r2SCAN+SOC predicts that neutral V_Mo (site 4 of 5) in Mo₁₂PtSi₃ (space group Pmmm) (32-atom supercell, referenced to the pure elements) (remark: doubtful: it includes the strain energy of another functional's geometry) has a formation energy of 2.68 eV.